Computed values

rock-salt SrO in Fm-3m by G0W0+BSE → ground-state direct-exciton binding energy 0.432 eV, energy of the lowest optically active exciton 5.318 eV, n_BSE(589 nm) 1.970 [lab value: refractive index = 1.87 (at 589.3 nm, 293 K)]
Cr₃N₂ in R3̄c, #167 by SevenNet-0 (machine-learned potential) → bulk elastic modulus 240 GPa
BiIn₅Cu₂Ni₂ in P3m1, #156 by DFT-PBEsol → density of states within about 0.2 eV of the Fermi energy 0.386 states/eV per atom
LaScAl2O6 in P-3m1, +1% uniaxial strain along [11-20] by DFT-r2SCAN → energy at which optical absorption first reaches 10 per micrometre 5.058 eV, 589 nm reflectivity 11.26 %, refractive index n (λ = 589 nm) 2.010, extinction coefficient k at 589 nm 0.000, refractive index n (λ = 193 nm) 2.242, extinction coefficient k at 193 nm 0.547
Ti₂ZrTaO₈ in P422, #89 by DFT-PBEsol → 589 nm reflectivity 19.07 %, refractive index n (λ = 589 nm) 2.547, extinction coefficient k at 589 nm 0.084, refractive index n (λ = 193 nm) 2.604, extinction coefficient k at 193 nm 1.784
TiCo6Si5 in Cmmm, at 6 GPa by DFT-r2SCAN → average volume per atom 10.6 Å^3/atom
Cu₃Lu₃SeS₅ in P31m, #157, applied [11̄00]–[112̄0] shear of +3% by DFT-r2SCAN → hole conductivity effective mass (directional harmonic mean) 0.520 mₑ, energy difference ΔE with respect to the unstrained lattice 2.622 meV per atom, shear stress 1.410 GPa
Hf₄C₃Se in Cmmm, #65 by MACE-MPA-0 (machine-learned potential) → formation energy -0.97 eV/atom
Nb₂SrO₆ in P3̄1m, #162, -1.6% biaxial strain parallel to (0001) by DFT-r2SCAN → energy difference ΔE with respect to the unstrained lattice 7.582 meV per atom, half-trace of the in-plane stress tensor (compression negative) -5.113 GPa
Ag₂Sb₂MnSe₆ in C2, #5, ordering with C2 symmetry, 67% of pairs unlike by r2SCAN+rVV10 → theoretical band-gap energy 0.00 eV
AuCdF₅ in P1̄, #2, -2.25% biaxial strain parallel to (001) by CAM-B3LYP → theoretical smallest direct gap 7.884 eV
In₂B₂N₃As in Imm2, #44 by SCAN0 → theoretical band-gap energy 1.50 eV
NpTe2 in P4/nmm by DFT (LDA) → density of states within about 0.2 eV of the Fermi energy 2.971 states/eV per atom, spin polarisation near the Fermi level 93.77 %, largest on-site spin moment 3.757 μ_B
Cu₂UGe₂ in P4/nmm, #129 by DFT-HSE06 (remark: doubtful: it includes the strain energy of another functional's geometry) → formation energy -0.43 eV/atom
InRuTaSc in P4mm, #99 by PET-MAD-S 1.6 (machine-learned potential) → arithmetic mean of the Voigt and Reuss shear moduli 54.87 GPa, Young's modulus (Voigt–Reuss–Hill average) 140.4 GPa, C11 236.3 GPa, C12 62.89 GPa, C13 56.33 GPa, C33 153.4 GPa
TiCuLaO₄ in P4/nmm, #129, at p = 9 GPa by DFT-PBEsol → average volume per atom 11.5 Å^3/atom